Relaxed structures from a DFT study of a Si vacancy near the interface of SiO2 on Si(111)

They can include metastable forms and reference structures, such as a clean host or a free molecule. Learned potentials proposed many of the starting structures, and made any amorphous part.

A periodic cell (H6O85Si181, charge -3, net moment 1 μB), relaxed in r2SCAN:
272
Lattice="11.5491 0 0 0 13.3358 0 -0.2515 0.7446 30.4363" pbc="T T T"
Si 9.542 3.624 0.579
Si 7.613 0.198 0.665
Si 11.441 0.279 0.702
Si 0.032 6.899 0.742
Si 1.859 10.268 0.743
Si 5.607 10.337 0.698
Si 9.587 10.259 0.679
Si 3.782 0.386 0.8
Si 1.954 3.451 0.763
Si 5.671 3.595 0.833
Si 3.761 6.937 0.753
Si 7.616 6.854 0.86
Si 7.648 2.457 1.406
Si 7.592 9.167 1.36
Si 11.459 2.501 1.453
Si 1.902 5.718 1.495
Si 9.612 5.805 1.493
Si 11.493 9.131 1.499
Si 3.766 9.15 1.545
Si 1.854 12.515 1.451
Si 5.678 12.52 1.523
Si 9.547 12.467 1.487
Si 5.664 5.813 1.595
Si 3.82 2.495 1.77
Si 7.658 2.458 3.8
Si 11.483 2.477 3.834
Si 7.633 9.143 3.768
Si 1.865 12.479 3.829
Si 9.565 12.464 3.844
Si 1.888 5.762 3.862
Si 5.699 5.807 3.928
Si 9.599 5.79 3.851
Si 3.805 9.132 3.895
Si 11.493 9.121 3.856
Si 5.708 12.482 3.879
Si 3.804 2.472 4.061
Si 9.57 1.349 4.618
Si 7.658 4.683 4.61
Si 1.877 7.999 4.625
Si 9.551 8.023 4.611
Si 7.642 11.344 4.618
Si 11.497 11.349 4.618
Si 1.841 1.342 4.671
Si 5.76 1.35 4.686
Si 3.796 4.703 4.74
Si 11.507 4.679 4.654
Si 5.748 8.032 4.668
Si 3.784 11.361 4.653
Si 1.856 1.335 7.029
Si 5.751 1.341 7.031
Si 9.574 1.344 6.981
Si -0.043 4.679 7.004
Si 7.666 4.683 6.974
Si 1.893 7.998 6.984
Si 5.78 8.004 7.04
Si 9.575 8.005 6.987
Si -0.048 11.34 6.979
Si 3.805 11.342 7.019
Si 7.662 11.334 6.986
Si 3.803 4.69 7.068
Si 3.806 0.233 7.799
Si 7.666 0.214 7.788
Si 11.478 0.214 7.792
Si 1.869 3.564 7.805
Si 5.75 3.573 7.783
Si 9.572 3.567 7.76
Si -0.038 6.907 7.773
Si 3.827 6.917 7.806
Si 1.869 10.219 7.77
Si 5.746 10.23 7.802
Si 9.585 10.225 7.784
Si 7.7 6.869 7.867
Si 5.763 3.567 10.131
Si 9.585 3.587 10.103
Si -0.032 6.871 10.128
Si 1.867 10.2 10.13
Si -0.071 13.543 10.149
Si 7.66 13.555 10.143
Si 1.859 3.572 10.153
Si 3.848 6.883 10.156
Si 5.771 10.206 10.166
Si 9.6 10.215 10.156
Si 3.809 13.568 10.166
Si 7.795 6.809 10.276
Si -0.088 2.438 10.889
Si 7.68 2.444 10.915
Si 3.815 2.49 10.896
Si 1.905 5.804 10.938
Si 3.812 9.115 10.895
Si 1.863 12.428 10.89
Si 5.742 12.435 10.945
Si 5.772 5.774 10.961
Si -0.046 9.082 10.969
Si 7.706 9.073 10.963
Si 9.553 12.434 10.968
Si 9.759 5.69 11.163
Si 3.767 2.539 13.245
Si 11.289 2.741 13.205
Si 3.808 9.142 13.234
Si 1.806 12.52 13.234
Si 7.62 2.484 13.272
Si 5.763 5.727 13.321
Si 1.613 5.785 13.285
Si 7.798 8.985 13.326
Si 5.735 12.431 13.311
Si 9.514 12.466 13.344
Si -0.062 9.105 13.357
Si 10.618 5.25 13.618
Si 1.739 1.507 13.794
Si 7.922 4.728 13.899
Si 5.755 8 13.942
Si 5.688 1.374 14.008
Si 1.913 7.999 14.026
Si 3.755 11.371 14.011
Si 9.546 1.39 14.074
Si 3.673 4.753 14.134
Si -0.102 11.363 14.059
Si 9.717 7.717 14.153
Si 7.64 11.244 14.176
Si 1.873 1.381 16.073
Si 11.345 4.783 16.098
Si 7.65 4.639 16.214
Si 5.685 1.413 16.35
Si 5.695 8.031 16.261
Si 1.863 8.02 16.391
Si 3.721 11.346 16.36
Si 11.37 11.368 16.421
Si 9.579 1.432 16.472
Si 9.494 7.939 16.536
Si 3.69 4.732 16.578
Si 7.546 11.322 16.598
Si 1.653 3.523 17.013
Si 0.034 13.64 17.04
Si 3.746 13.602 16.986
Si 5.737 3.654 17.121
Si 7.454 6.775 17.146
Si 1.753 10.258 17.084
Si 7.595 13.648 17.137
Si 9.585 3.708 17.22
Si -0.047 6.878 17.173
Si 3.836 7.043 17.284
Si 5.545 10.15 17.261
Si 9.489 10.161 17.302
H 3.667 13.634 18.466
O 0.516 0.496 18.634
O 1.342 3.095 18.625
O 6.898 6.467 18.713
O 1.647 10.286 18.73
O 7.424 0.52 18.779
O 6.06 3.878 18.75
O 9.723 3.883 18.884
O 4.129 7.423 18.909
O 5.231 9.845 18.893
O 9.565 9.996 18.972
Si 1.136 1.733 19.472
Si 0.15 6.787 19.492
Si 6.528 5.163 19.621
Si 4.528 8.709 19.838
H 1.168 5.812 19.948
O 10.223 6.265 20.054
O 0.586 8.257 20.123
Si 1.604 9.527 20.14
O 7.947 11.685 20.141
Si 8.018 13.294 20.145
O 2.526 1.282 20.189
Si 9.489 4.811 20.194
Si 8.897 10.399 20.376
O 9.535 13.789 20.356
O 7.89 4.874 20.451
O 3.133 9.164 20.534
O 0.111 1.95 20.71
O 5.29 5.374 20.675
O 7.992 9.24 21.05
O 5.526 8.481 21.135
O 1.105 10.614 21.231
Si 10.653 0.905 21.417
O 7.185 13.857 21.383
O 4.744 1.45 21.527
O 10.08 4.162 21.544
O 10.031 10.746 21.462
Si 3.143 1.567 21.639
O -0.115 12.913 21.906
Si 6.71 9.154 22.031
Si -0.116 11.3 22.006
O 2.719 3.057 22.131
Si 5.184 5.516 22.274
Si 6.004 0.907 22.365
O 1.4 6.859 22.602
O 6.314 10.623 22.597
O 10.044 1.767 22.662
O 6.64 6.082 22.676
O 3.947 6.459 22.774
O 2.606 13.857 22.776
Si 10.418 3.345 22.871
H 0.617 7.29 22.949
O 5.1 4.119 23.093
O 0.413 3.479 23.246
O 5.551 12.983 23.244
O 6.572 2.007 23.391
O 7.104 8.401 23.441
Si 1.978 3.442 23.523
Si 2.559 6.381 23.625
O 0.008 10.88 23.555
Si 6.039 11.586 23.857
Si 7.022 6.889 24.004
O 9.675 3.979 24.149
O 2.432 4.852 24.11
Si 5.971 3.279 24.157
Si 2.259 0.741 24.352
O 2.339 2.326 24.639
O 8.419 6.319 24.629
O 0.747 13.623 24.647
O 7.205 4.058 24.821
O 4.825 11.068 24.785
O 7.327 11.794 24.837
O 2.304 10.887 24.946
H 9.86 13.098 24.867
O 2.391 7.202 25.023
Si 0.719 10.61 24.964
Si 8.632 4.754 25.075
O 5.794 6.625 25.053
O 0.571 9.049 25.304
O 3.308 13.268 25.281
O 5.007 2.853 25.38
Si 3.551 11.69 25.56
Si 11.112 13.091 25.619
Si 1.468 7.97 26.105
O 0.026 11.585 26.052
Si 7.54 12.005 26.436
O 9.08 4.664 26.626
Si 5.723 6.284 26.641
O 7.528 13.571 26.828
O 10.948 0.674 26.925
Si 5.079 3.26 26.945
O 8.938 11.313 26.883
O 5.779 4.721 27.038
O 0.341 7.149 26.955
O 7.038 7.034 27.16
O 2.459 8.626 27.206
O 6.363 11.289 27.248
O 3.77 11.498 27.155
O 4.353 6.829 27.266
O 3.623 3.319 27.607
O 5.919 2.139 27.733
O 8.486 2.427 27.819
O 10.934 3.173 27.811
O 10.626 9.387 27.787
O 1.563 1.776 27.922
Si 9.418 3.729 27.912
Si 7.307 1.36 27.973
Si 3.759 8.113 28.031
O 4.889 9.26 27.99
Si 5.015 10.868 27.996
Si -0.037 1.675 28.051
O 9.467 7.066 28.085
Si 10.907 7.801 28.082
Si 9.304 10.289 28.086
O 8.061 9.251 28.223
Si 7.968 7.639 28.3
Si 2.684 2.629 28.719
O 9.217 4.456 29.342
O 7.317 0.721 29.449
O 11.077 1.078 29.482
O 0.017 7.621 29.533
O 3.396 7.716 29.535
O 9.46 11.115 29.456
O 5.065 11.367 29.516
O 3.512 1.564 29.623
O 1.978 3.808 29.593
O 7.274 7.238 29.679
H 1.632 10.962 29.684
H 5.252 4.358 29.786

A periodic cell (H6O85Si181, charge -2), relaxed in r2SCAN:
272
Lattice="11.5491 0 0 0 13.3358 0 -0.2515 0.7446 30.4363" pbc="T T T"
Si 9.553 3.62 0.568
Si 7.621 0.192 0.652
Si 11.452 0.275 0.689
Si 0.039 6.893 0.728
Si 3.77 6.931 0.739
Si 1.873 10.261 0.734
Si 5.615 10.332 0.682
Si 9.598 10.257 0.666
Si 3.792 0.381 0.788
Si 1.964 3.446 0.752
Si 5.684 3.59 0.822
Si 7.626 6.848 0.847
Si 7.601 9.163 1.348
Si 7.658 2.453 1.4
Si 11.468 2.497 1.447
Si 1.862 12.509 1.444
Si 1.909 5.715 1.487
Si 9.62 5.801 1.489
Si 3.778 9.144 1.541
Si 11.502 9.127 1.49
Si 5.686 12.515 1.516
Si 9.555 12.464 1.479
Si 5.671 5.809 1.587
Si 3.83 2.491 1.762
Si 7.663 2.455 3.796
Si 11.488 2.474 3.829
Si 9.603 5.787 3.848
Si 7.638 9.14 3.761
Si 11.498 9.119 3.848
Si 1.87 12.477 3.825
Si 9.568 12.46 3.838
Si 1.892 5.759 3.857
Si 5.702 5.804 3.921
Si 3.811 9.129 3.892
Si 5.712 12.48 3.874
Si 3.81 2.47 4.053
Si 9.571 1.347 4.624
Si 7.657 4.682 4.614
Si 1.877 7.999 4.63
Si 9.552 8.022 4.614
Si 7.642 11.342 4.621
Si 11.497 11.349 4.622
Si 1.843 1.342 4.676
Si 5.761 1.349 4.691
Si 3.795 4.703 4.743
Si 11.507 4.677 4.659
Si 5.751 8.031 4.675
Si 3.785 11.361 4.658
Si 1.855 1.335 7.035
Si 5.751 1.341 7.037
Si 9.574 1.346 6.987
Si -0.044 4.68 7.009
Si 7.664 4.683 6.978
Si 1.891 7.998 6.988
Si 5.779 8.002 7.048
Si 9.573 8.006 6.991
Si -0.049 11.341 6.984
Si 3.805 11.344 7.024
Si 7.66 11.335 6.989
Si 3.801 4.69 7.072
Si 3.804 0.235 7.808
Si 7.665 0.216 7.797
Si 11.475 0.216 7.801
Si 1.865 3.565 7.815
Si 5.747 3.574 7.792
Si 9.568 3.569 7.768
Si -0.041 6.909 7.78
Si 3.822 6.917 7.814
Si 1.866 10.221 7.779
Si 5.743 10.231 7.81
Si 9.581 10.226 7.793
Si 7.698 6.87 7.879
Si 5.756 3.569 10.14
Si 9.577 3.59 10.11
Si -0.041 6.874 10.136
Si 1.86 10.203 10.139
Si 1.853 3.575 10.162
Si 3.841 6.887 10.164
Si 5.765 10.209 10.173
Si 9.593 10.219 10.164
Si -0.078 13.546 10.158
Si 3.803 13.569 10.177
Si 7.655 13.558 10.153
Si 7.789 6.81 10.289
Si 7.672 2.448 10.924
Si 11.453 2.443 10.895
Si 3.808 2.492 10.904
Si 1.897 5.808 10.945
Si 3.806 9.119 10.902
Si 1.856 12.43 10.899
Si 5.764 5.776 10.968
Si -0.053 9.085 10.977
Si 7.7 9.074 10.97
Si 5.737 12.438 10.954
Si 9.547 12.438 10.977
Si 9.754 5.69 11.177
Si 11.282 2.747 13.21
Si 3.803 9.147 13.241
Si 1.798 12.523 13.242
Si 3.762 2.54 13.251
Si 7.612 2.489 13.28
Si 5.754 5.732 13.328
Si 1.612 5.79 13.292
Si 7.795 8.984 13.332
Si 5.731 12.431 13.32
Si -0.067 9.107 13.365
Si 9.509 12.472 13.353
Si 10.638 5.252 13.643
Si 1.732 1.512 13.798
Si 7.912 4.734 13.901
Si 5.749 8.004 13.948
Si 5.682 1.374 14.015
Si 1.909 8.005 14.033
Si 3.748 11.376 14.017
Si 9.538 1.397 14.082
Si 3.667 4.753 14.142
Si -0.109 11.365 14.067
Si 9.716 7.712 14.161
Si 7.638 11.246 14.185
Si 1.867 1.381 16.076
Si 11.336 4.79 16.104
Si 7.64 4.642 16.215
Si 5.689 8.034 16.266
Si 5.677 1.414 16.356
Si 1.858 8.024 16.397
Si 3.715 11.348 16.366
Si 11.364 11.371 16.427
Si 9.572 1.435 16.478
Si 9.488 7.94 16.541
Si 3.683 4.735 16.584
Si 7.541 11.324 16.607
Si 1.648 3.524 17.012
Si 0.028 13.643 17.044
Si 3.739 13.604 16.99
Si 5.73 3.655 17.125
Si 7.448 6.776 17.148
Si 1.748 10.262 17.089
Si 7.588 13.651 17.143
Si 9.574 3.712 17.222
Si -0.052 6.883 17.178
Si 3.831 7.047 17.288
Si 5.54 10.153 17.267
Si 9.485 10.162 17.306
H 3.657 13.638 18.469
O 0.515 0.5 18.633
O 1.327 3.102 18.619
O 6.059 3.879 18.749
O 6.894 6.467 18.713
O 1.645 10.289 18.733
O 7.418 0.526 18.782
O 9.721 3.892 18.881
O 4.125 7.425 18.91
O 5.224 9.847 18.894
O 9.567 9.988 18.971
Si 1.131 1.74 19.474
Si 0.147 6.79 19.499
Si 6.526 5.163 19.623
Si 4.524 8.711 19.843
H 1.168 5.814 19.948
O 10.22 6.269 20.055
O 0.582 8.26 20.122
Si 1.601 9.53 20.145
O 7.951 11.683 20.123
Si 8.017 13.292 20.145
O 2.526 1.295 20.183
Si 9.487 4.814 20.195
Si 8.897 10.398 20.375
O 9.532 13.793 20.354
O 7.889 4.874 20.45
O 3.129 9.165 20.537
O 0.107 1.954 20.709
O 5.287 5.374 20.673
O 7.99 9.24 21.046
O 5.525 8.481 21.134
O 1.103 10.617 21.234
Si 10.649 0.907 21.418
O 7.183 13.84 21.387
O 4.745 1.449 21.522
O 10.082 4.164 21.542
O 10.029 10.749 21.461
Si 3.144 1.572 21.635
O -0.119 12.916 21.905
Si 6.709 9.155 22.029
Si -0.119 11.303 22.007
O 2.725 3.062 22.13
Si 5.184 5.517 22.272
Si 6.001 0.903 22.363
O 1.401 6.854 22.593
O 6.312 10.625 22.591
O 10.042 1.77 22.662
O 6.641 6.083 22.671
O 3.947 6.46 22.77
O 2.605 13.86 22.768
Si 10.422 3.346 22.869
H 0.603 7.255 22.941
O 5.102 4.12 23.092
O 0.417 3.479 23.243
O 5.543 12.984 23.249
O 6.574 2.006 23.385
O 7.104 8.404 23.439
Si 1.982 3.443 23.522
Si 2.559 6.38 23.619
O 0.002 10.885 23.556
Si 6.036 11.585 23.852
Si 7.024 6.891 23.998
O 9.683 3.984 24.149
O 2.434 4.853 24.112
Si 5.976 3.278 24.15
Si 2.26 0.742 24.345
O 2.343 2.326 24.637
O 8.419 6.321 24.629
O 0.746 13.626 24.64
O 7.209 4.056 24.818
O 4.826 11.064 24.785
O 7.327 11.791 24.832
O 2.303 10.881 24.945
H 9.858 13.096 24.864
O 5.794 6.624 25.046
O 2.393 7.208 25.014
Si 0.717 10.61 24.961
Si 8.634 4.755 25.069
O 0.564 9.051 25.305
O 3.305 13.265 25.275
O 5.014 2.851 25.377
Si 3.549 11.688 25.553
Si 11.113 13.091 25.61
Si 1.469 7.971 26.095
O 0.028 11.588 26.052
Si 7.543 12 26.427
O 9.079 4.66 26.624
Si 5.725 6.285 26.632
O 7.533 13.566 26.823
O 10.949 0.675 26.918
Si 5.091 3.262 26.938
O 0.346 7.143 26.948
O 8.939 11.306 26.877
O 5.788 4.724 27.038
O 7.034 7.046 27.154
O 2.457 8.624 27.203
O 6.368 11.284 27.247
O 3.771 11.498 27.151
O 4.354 6.826 27.261
O 3.636 3.319 27.606
O 5.933 2.144 27.733
O 8.502 2.417 27.831
O 10.945 3.175 27.81
O 10.631 9.383 27.786
O 1.572 1.771 27.916
Si 9.427 3.725 27.903
Si 7.316 1.357 27.965
Si -0.029 1.674 28.038
Si 3.759 8.111 28.02
O 4.888 9.259 27.994
Si 5.016 10.867 27.985
O 9.47 7.061 28.077
Si 10.91 7.795 28.069
Si 9.31 10.286 28.079
O 8.069 9.25 28.242
Si 7.972 7.637 28.292
Si 2.694 2.624 28.706
O 9.23 4.455 29.338
O 9.475 11.119 29.449
O 7.321 14.048 29.443
O 11.09 1.075 29.475
O 0.019 7.612 29.524
O 3.398 7.71 29.528
O 5.068 11.367 29.509
O 3.522 1.559 29.616
O 1.987 3.799 29.589
O 7.285 7.222 29.674
H 1.651 10.953 29.677
H 5.268 4.352 29.776

A periodic cell (H6O85Si181), relaxed in r2SCAN:
272
Lattice="11.5491 0 0 0 13.3358 0 -0.2515 0.7446 30.4363" pbc="T T T"
Si 7.563 0.183 0.637
Si 9.508 3.609 0.557
Si 11.401 0.266 0.694
Si 1.921 3.433 0.733
Si -0.003 6.876 0.714
Si 3.719 6.916 0.721
Si 9.557 10.237 0.675
Si 1.817 10.25 0.735
Si 5.572 10.303 0.712
Si 3.743 0.369 0.771
Si 5.634 3.576 0.812
Si 7.59 6.826 0.824
Si 7.609 2.443 1.388
Si 11.421 2.491 1.442
Si 7.559 9.138 1.353
Si 1.81 12.501 1.435
Si 1.86 5.7 1.478
Si 9.578 5.788 1.484
Si 3.711 9.123 1.546
Si 11.455 9.107 1.497
Si 5.632 12.499 1.506
Si 9.498 12.456 1.47
Si 5.625 5.799 1.561
Si 3.78 2.477 1.749
Si 7.602 2.452 3.785
Si 11.425 2.479 3.826
Si 1.82 5.756 3.849
Si 9.541 5.786 3.843
Si 7.574 9.133 3.765
Si 1.803 12.477 3.815
Si 9.501 12.466 3.833
Si 5.64 5.802 3.901
Si 3.719 9.116 3.901
Si 11.429 9.115 3.855
Si 5.644 12.472 3.86
Si 3.744 2.467 4.039
Si 9.508 1.355 4.628
Si 7.595 4.679 4.601
Si 9.487 8.017 4.622
Si 7.576 11.343 4.61
Si 3.713 11.357 4.643
Si 11.429 11.353 4.617
Si 1.776 1.344 4.665
Si 5.695 1.342 4.668
Si 3.727 4.703 4.718
Si 11.438 4.68 4.665
Si 1.783 7.981 4.66
Si 5.67 8.03 4.654
Si 1.781 1.342 7.024
Si 5.674 1.335 7.01
Si 9.501 1.362 7
Si 3.717 4.697 7.044
Si 7.587 4.688 6.968
Si 11.421 4.687 7.023
Si 1.767 7.983 7.035
Si 5.669 8.021 7.019
Si 9.487 8.015 7.006
Si 3.721 11.349 7.005
Si 7.585 11.347 6.979
Si 11.425 11.354 6.982
Si 5.66 3.571 7.737
Si 3.725 0.239 7.792
Si 7.588 0.23 7.791
Si 11.405 0.23 7.807
Si 1.789 3.573 7.803
Si 9.491 3.589 7.801
Si 3.726 6.918 7.8
Si 7.582 6.892 7.828
Si 1.787 10.222 7.772
Si 5.66 10.248 7.785
Si 9.505 10.244 7.791
Si 11.373 6.886 7.876
Si 5.658 3.573 10.067
Si 3.712 6.908 10.146
Si 1.786 10.212 10.127
Si 5.672 10.24 10.142
Si 7.572 13.57 10.147
Si 1.786 3.579 10.152
Si 9.472 3.595 10.166
Si 7.567 6.882 10.214
Si 9.509 10.256 10.162
Si 3.723 13.575 10.159
Si 11.402 13.574 10.17
Si 11.328 6.864 10.288
Si 3.74 2.495 10.892
Si 7.555 2.472 10.911
Si 11.396 2.478 10.922
Si 1.788 5.804 10.942
Si 5.62 5.756 10.93
Si 3.734 9.132 10.897
Si 1.786 12.434 10.902
Si 5.658 12.458 10.938
Si 7.599 9.134 10.951
Si 11.411 9.123 10.982
Si 9.472 12.481 10.987
Si 9.381 5.725 11.205
Si 3.726 2.517 13.238
Si 7.438 2.734 13.233
Si 3.812 9.079 13.233
Si 1.806 12.403 13.247
Si 11.402 2.498 13.268
Si 5.773 5.52 13.262
Si 1.843 5.844 13.288
Si 7.634 9.136 13.313
Si 11.428 9.161 13.347
Si 5.681 12.476 13.296
Si 9.423 12.583 13.357
Si 9.374 5.693 13.728
Si 1.82 1.337 13.858
Si 5.759 7.862 13.933
Si 5.666 1.413 13.985
Si 3.774 11.315 14.042
Si 9.409 1.56 14.119
Si -0.043 4.703 14.11
Si 1.873 8.064 14.073
Si 11.369 11.425 14.092
Si 3.746 4.714 14.17
Si 9.527 8.018 14.198
Si 7.566 11.356 14.204
Si 8.009 4.882 15.863
Si 1.965 1.383 16.135
Si 5.758 8.07 16.236
Si 5.78 1.487 16.312
Si 0.136 4.748 16.434
Si 1.952 8.098 16.426
Si 3.789 11.403 16.39
Si 11.409 11.434 16.445
Si 9.613 1.501 16.505
Si 3.883 4.774 16.597
Si 9.579 8.048 16.56
Si 7.588 11.382 16.624
Si 6.027 3.783 16.877
Si 3.863 13.664 17.028
Si 7.577 6.885 17.089
Si 1.811 10.346 17.117
Si 0.087 13.696 17.064
Si 1.953 3.471 17.2
Si 9.711 3.784 17.21
Si 0.045 6.982 17.197
Si 7.641 13.705 17.183
Si 3.927 7.086 17.299
Si 5.608 10.191 17.262
Si 9.546 10.243 17.347
O 6.454 4.004 18.476
H 3.807 13.695 18.508
O 7.055 6.552 18.64
O 0.533 0.508 18.655
O 1.659 10.381 18.749
O 7.434 0.564 18.811
O 1.661 2.993 18.772
O 9.792 3.991 18.856
O 4.191 7.454 18.913
O 5.31 9.858 18.873
O 9.601 9.995 18.988
Si 6.699 5.225 19.53
Si 0.254 6.873 19.522
Si 1.236 1.645 19.571
Si 4.59 8.748 19.843
H 1.306 5.892 19.876
O 10.348 6.325 20.077
O 0.668 8.335 20.144
O 8.004 11.702 20.095
Si 9.601 4.879 20.209
Si 1.665 9.622 20.167
Si 8.05 13.31 20.169
O 2.534 1.026 20.308
O 9.559 0.499 20.361
O 8.006 4.976 20.44
Si 8.937 10.419 20.399
O 5.413 5.329 20.538
O 3.201 9.248 20.504
O 0.156 1.961 20.725
O 5.577 8.489 21.12
O 8.03 9.271 21.08
O 1.17 10.689 21.265
Si 10.671 0.939 21.441
O 7.218 13.8 21.429
O 10.187 4.189 21.527
O 10.088 10.776 21.451
O 4.775 1.365 21.556
Si 3.177 1.419 21.728
O -0.103 12.951 21.939
Si -0.079 11.339 22.038
Si 6.737 9.168 22.052
O 2.72 2.917 22.153
Si 5.236 5.487 22.155
Si 6.039 0.861 22.414
O 1.407 6.727 22.545
O 6.647 6.11 22.62
O 3.961 6.397 22.635
O 6.309 10.629 22.602
O 10.061 1.817 22.666
Si 10.468 3.383 22.884
O 5.172 4.077 22.949
H 0.617 7.115 22.927
O 2.671 13.739 22.892
O 0.454 3.501 23.289
O 5.577 12.968 23.323
O 6.607 1.984 23.408
Si 2.02 3.381 23.546
O 7.092 8.405 23.456
Si 2.606 6.308 23.556
O 0.017 10.89 23.573
Si 6.043 11.551 23.899
Si 7.002 6.879 23.984
Si 5.983 3.286 24.099
O 9.693 4.038 24.125
O 2.557 4.786 24.076
Si 2.275 0.688 24.445
O 8.401 6.332 24.619
O 2.34 2.28 24.685
O 0.753 13.585 24.704
O 7.206 4.07 24.776
O 4.827 11.032 24.821
O 2.4 7.154 24.942
O 7.34 11.722 24.866
H 9.863 13.044 24.869
O 5.769 6.582 25.022
Si 0.725 10.581 24.978
O 2.307 10.871 24.961
Si 8.625 4.769 25.057
O 4.969 2.914 25.302
O 0.586 9.009 25.268
O 3.315 13.237 25.401
Si 3.554 11.647 25.606
Si 11.1 13.037 25.645
Si 1.493 7.922 26.047
O 0.02 11.533 26.08
Si 7.548 11.963 26.458
O 9.052 4.646 26.612
Si 5.721 6.245 26.616
O 7.544 13.534 26.828
Si 5.054 3.245 26.885
O 0.37 7.117 26.931
O 8.95 11.282 26.901
O 10.909 13.959 26.948
O 5.792 4.685 27.027
O 7.027 7.017 27.13
O 2.492 8.584 27.141
O 3.764 11.413 27.195
O 4.354 6.771 27.267
O 6.373 11.262 27.291
O 5.875 2.082 27.636
O 3.605 3.302 27.574
O 8.432 2.425 27.842
O 10.894 3.145 27.798
O 10.641 9.354 27.783
Si 7.267 1.338 27.94
O 1.53 1.76 27.911
Si 9.384 3.712 27.895
Si -0.07 1.651 28.039
O 9.473 7.03 28.035
Si 10.917 7.762 28.043
Si 3.762 8.069 28.005
O 4.915 9.194 28.012
Si 5.025 10.805 28.014
Si 9.318 10.249 28.087
O 8.075 9.213 28.239
Si 7.974 7.601 28.266
Si 2.661 2.618 28.683
O 9.201 4.45 29.332
O 7.239 14.053 29.432
O 11.051 1.073 29.486
O -0.007 7.577 29.516
O 3.348 7.696 29.512
O 9.467 11.075 29.466
O 5.046 11.303 29.539
O 3.486 1.558 29.607
O 1.956 3.794 29.573
O 7.289 7.187 29.655
H 1.587 10.938 29.679
H 5.216 4.33 29.766
